First-principles data

Within PBEsol, the (11-20) surface of Ga2NAs [P3m1] (3.6 Å film) is found to have a γ$_{surf}$ of 0.15 J/m².